DFT results

At the rev-vdW-DF2 level, Al adatom layer on Al-terminated Ni$_2$Al$_3$(10$\bar{1}$1) (supercell area of 1.21 nm²) shows a work function (0.8 per nm²) of 4.04 eV, a mean Bader charge per adsorbate (0.8 per nm²) of -0.04 e, a work function (2.5 per nm²) of 4.20 eV, a mean Bader charge per adsorbate (2.5 per nm²) of -0.05 e, a work function (4.1 per nm²) of 4.26 eV and a mean Bader charge per adsorbate (4.1 per nm²) of -0.04 e.
According to rev-vdW-DF2, the (112) facet of tetragonal MoSi$_2$, Si-terminated, with adsorbed CO (supercell area of 1.24 nm²) (remark: the surface itself rearranges; lies above a mixture of thinner and denser layers in rev-vdW-DF2) has a work function (3.2 per nm²) of 4.84 eV, a mean Bader charge per adsorbate (3.2 per nm²) of -0.89 e, a work function (4.8 per nm²) of 5.23 eV and a mean Bader charge per adsorbate (4.8 per nm²) of -0.75 e.
According to RPBE//r2SCAN+rVV10, O adsorbed on clean Al(111), coverage 1.2 nm⁻² (0.83 nm² supercell) (remark: r2SCAN+rVV10 missed its lab check on level shifts) has a work function of 3.98 eV and a change in work function from the unmodified surface of -0.04 eV.
According to rev-vdW-DF2, SiCl* on Ru(0001) (supercell area of 1.02 nm²) has a work function (1.0 per nm²) of 5.41 eV, a mean Bader charge per adsorbate (1.0 per nm²) of 0.38 e, a work function (3.9 per nm²) of 5.31 eV, a mean Bader charge per adsorbate (3.9 per nm²) of 0.44 e, a work function (5.9 per nm²) of 5.21 eV and a mean Bader charge per adsorbate (5.9 per nm²) of 0.45 e.
At the rev-vdW-DF2 level, C adlayer on the Ir(111) surface (supercell area of 1.03 nm²) (remark: a forced packing, past saturation; lies above a mixture of thinner and denser layers in rev-vdW-DF2) shows a work function (13.6 per nm²) of 6.25 eV and a mean Bader charge per adsorbate (13.6 per nm²) of -0.29 e.
At the rev-vdW-DF2 level, atomic hydrogen adsorbed as a layer on Al-terminated Al$_3$Ti(110) (supercell area of 1.4 nm²) (remark: the surface itself rearranges) shows a work function (23.6 per nm²) of 4.57 eV and a mean Bader charge per adsorbate (23.6 per nm²) of -0.79 e.
At the rev-vdW-DF2 level, NH$_2$ adsorbed on Al/Ir-terminated IrAl(110) (supercell area of 1.02 nm²) shows a work function (7.8 per nm²) of 2.93 eV, a mean Bader charge per adsorbate (7.8 per nm²) of -0.63 e, a work function (8.8 per nm²) of 3.15 eV and a mean Bader charge per adsorbate (8.8 per nm²) of -0.64 e.
According to rev-vdW-DF2, Al adlayer on the Pt(111) surface (supercell area of 1.29 nm²) has a work function (0.8 per nm²) of 5.46 eV, a mean Bader charge per adsorbate (0.8 per nm²) of 1.44 e, a work function (2.3 per nm²) of 4.89 eV, a mean Bader charge per adsorbate (2.3 per nm²) of 1.36 e, a work function (4.7 per nm²) of 4.48 eV and a mean Bader charge per adsorbate (4.7 per nm²) of 1.50 e.